Calculated properties

compound & space group & theory & result \\
\hline
MgPd2Zn10 & Fmmm & r²SCAN & formation energy -0.19 eV per atom \\
Li2CdSnBr6 & R3 & r2SCAN+rVV10 & electrons per atom (filled shells, Cd 4d) 10; band centre from the valence band top (filled shells, Cd 4d) -7.96 eV; electrons per atom (filled shells, Sn 5s) 2.0; band centre from the valence band top (filled shells, Sn 5s) -4.80 eV; electrons per atom (filled shells, Sn 5p) 1.4; electrons per atom (filled shells, Br 4p) 5.6 \\
C30H30N4O8 & P-1 & r2SCAN+rVV10 & hole mass (at 3° from a) 34 m_e \\
Ra3CdNb2O9 & P-3m1 & r²SCAN & nearest neighbours (Nb–O) 1.92 Å; nearest neighbours (Cd–O) 2.29 Å; nearest neighbours (Ra–O) 2.95 Å \\
Zr2CO & C2/c & r²SCAN & states at the Fermi level 0.30 per eV per atom \\
Pt3Si & P4/mbm & r²SCAN & elastic constant (C11) 293 GPa; elastic constant (C12) 200 GPa; elastic constant (C13) 196 GPa; elastic constant (C33) 388 GPa; elastic constant (C44) 88.6 GPa; elastic constant (C66) 87.5 GPa \\
Ba3V2Se3S4 & P63 & r2SCAN+rVV10 & magnetisation 0.072 T \\
Cs2Bi2MnS5 & Pnma & r2SCAN+rVV10 & electron density of states mass 1.6 m_e; effective density of conduction states at 300 K 5.1e+19 per cm³; distance to the next conduction band of its spin 0.00 eV; hole mass 6.9 m_e; hole density of states mass 9.1 m_e; effective density of valence states at 300 K 6.9e+20 per cm³ \\
AgAu6 & R-3 & r²SCAN & states at the Fermi level 0.27 per eV per atom \\
Pd3PtAg2 & P21/m & r²SCAN & resistivity times mean free path along worst axis 16.1 ×10⁻¹⁶ Ω m² \\
YPt4Sn12 & Im-3 & r²SCAN & colour CIELAB (L*) 82; colour CIELAB (a*) -4; colour CIELAB (b*) 0.00; colour CIELAB (C*) 4 \\
Na2U(PO4)2 & P-3 & r2SCAN+U & energy above hull 9 meV/atom; density 4.08 g/cm³ \\
CuScS2 & C2/m & r²SCAN & bulk modulus 77 GPa \\
FrS3 & P-1 & r2SCAN+rVV10 & electrons per atom (filled shells, S 3p) 4.3; band centre from the valence band top (filled shells, S 3p) -3.44 eV \\
Sc2ZrNiCu2Ga3 & Amm2 & r²SCAN & electrons per atom (filled shells, Sc 3d) 1.9; band centre from the Fermi level (filled shells, Sc 3d) -1.99 eV; electrons per atom (filled shells, Zr 4d) 3.1; band centre from the Fermi level (filled shells, Zr 4d) -2.17 eV; electrons per atom (filled shells, Ni 3d) 8.9; band centre from the Fermi level (filled shells, Ni 3d) -2.07 eV \\
MnMo6Te6 & C2/m & r2SCAN+rVV10 & shear modulus 19.4 GPa; Young's modulus 49.9 GPa; Poisson ratio 0.28; density 7.16 g/cm³; hydrostatic bulk modulus 29.0 GPa; universal anisotropy index 7.9 \\